Calculated properties

* lanthanum palladium indium silicide La₂Pd₄InSi₃ (P4̄m2, #115), Au-on-Pd substitution (Au_Pd) (site 3 of 3), 1/16 substitution: r2SCAN cell parameter a 4.316 Å, unit-cell edge length c 10.44 Å, average of the 5 shortest interatomic distances from the doping site 2.674 Å, relative change in mean atomic volume 0.414 %
* La2Y3ScTe6 (C2/m), Bi substituting for Y (site 2 of 2), 11.1% Bi: PBEsol cell parameter a 19.24 Å, length of lattice vector b 4.395 Å, unit-cell edge length c 8.565 Å, average of the 6 shortest interatomic distances from the doping site 3.264 Å, relative change in mean atomic volume 1.634 %
* Ba2ScAgO4 (P4/mmm), Cd substituting for Sc, 1 in 4: r2SCAN cell parameter a 4.128 Å, unit-cell edge length c 8.548 Å, average of the 6 shortest interatomic distances from the doping site 2.212 Å, relative change in mean atomic volume 1.588 %
* A15 Nb₃Au, Mn-on-Nb substitution (Mn_Nb), 1/24 substitution: r2SCAN cell parameter a 5.209 Å, average of the 14 shortest interatomic distances from the doping site 3.016 Å, relative change in mean atomic volume -0.460 %
* GaAl₅P₄As₂ (P3m1, #156), Pb-on-Ga substitution (Pb_Ga), 1/4 substitution: r2SCAN cell parameter a 3.936 Å, unit-cell edge length c 19.28 Å, average of the 4 shortest interatomic distances from the doping site 2.644 Å, relative change in mean atomic volume 1.360 %
* rubidium copper titanium sulfide Rb₂Cu₂TiS₄ (P4₂/mcm, #132), Ga-on-Ti substitution (Ga_Ti), 1/4 substitution: r2SCAN cell parameter a 5.630 Å, unit-cell edge length c 13.15 Å, average of the 4 shortest interatomic distances from the doping site 2.278 Å, relative change in mean atomic volume 0.365 %
* MnFe₆PtNi₈ intermetallic (I4mm, #107): PBEsol cell parameter a 3.539 Å, unit-cell edge length c 28.43 Å
* Mg3In2SnO8 (Cm): HSE06 cell parameter a 17.32 Å, length of lattice vector b 3.405 Å, unit-cell edge length c 5.877 Å
* germanium(II) telluride (GeTe), free-standing 2D crystal: r2SCAN cell parameter a 3.921 Å, thickness t measured between outermost atomic centres 1.539 Å
* In₂Al₃P₂As₃ (Cm, #8), Hg-on-Al substitution (Hg_Al) (next to 1 As and 3 P), 1/15 substitution: r2SCAN cell parameter a 13.53 Å, length of lattice vector b 4.084 Å, unit-cell edge length c 9.990 Å, average of the 4 shortest interatomic distances from the doping site 2.572 Å, relative change in mean atomic volume 0.780 %
* dimanganese boride (Mn₂B) (I4/mcm, #140): PBEsol cell parameter a 5.025 Å, unit-cell edge length c 4.069 Å, ρ 7.802 g cm⁻³, average nearest-neighbor distance 2.110 Å, shortest nearest-neighbor distance 2.035 Å [experiment: a = 5.15, c = 4.21 Å (CuAl2 type (C16)), density 7.18 g/cm³ (tetragonal, theoretical density)]
* niobium gallium carbide MAX phase (P6₃/mmc, #194), Mg-on-Ga substitution (Mg_Ga), 1/8 substitution: r2SCAN cell parameter a 3.133 Å, unit-cell edge length c 13.73 Å, average of the 12 shortest interatomic distances from the doping site 3.020 Å, relative change in mean atomic volume 0.949 %